According to TPSS, hexagonal ZrFe$_6$Si$_5$Ge [P$\bar{6}$m2] (remark: not the ground state; doubtful: it includes the strain energy of another functional's geometry) has an energy relative to the composition-weighted average of ZrFe$_6$Ge$_6$ and ZrFe$_6$Si$_6$ in their P6/mmm forms of 6.977 meV/atom.